formula & symmetry & method & result \\
\hline
CdPbSe2 & R-3m & DFT (LDA) & lowest optical phonon at the zone centre (negative if imaginary) 68.95 cm⁻¹ \\
nickel rhodium fluoride NiRh$_2$F$_8$ & #14 & PBE+U & largest spin moment on one atom 1.840 μB \\